rutile stannic oxide, arsenic-for-oxygen substitution by hybrid DFT (HSE06) (remark: a further charge may be stable; a lower state may be missing; not checked against measurements) → lower end of the stable charge-state range 0.00 e
β-Si3N4 [P63/m], interstitial Cr by DD-RSH-CAM (remark: a lower state may be missing; a further charge may be stable; the carriers may be the host's own; a charge may not be stable; this method missed its lab check) → lower end of the stable charge-state range -4 e